CrMnTe2 (R3m), (11-20) surface, 8.9 Å film by DFT-PBE -> electronic density of states near the Fermi level (within about 0.2 eV) 0.635 states/eV per atom, spin polarisation in the vicinity of the Fermi level 11.40 %, largest single-site spin moment (m_max) 4.046 μB
Ba2TiNbS6 (P-3m1) by DFT-PBEsol -> electronic density of states near the Fermi level (within about 0.2 eV) 0.111 states/eV per atom